atomic H adsorbed on Si-terminated MnP-type RhSi(011) (axes b < a < c) precovered with 15.2 F per nm², 1.58 nm² cell | rev-vdW-DF2 (remark: the surface itself rearranges; the layer rearranges into a lower form than its reference; an adsorbed state may be short-lived; the layer has a lower arrangement that the search missed; may include a further rebuilding of the surface; the layer is metastable) | d(H_ads–Rh_surf), shortest 1.68 Å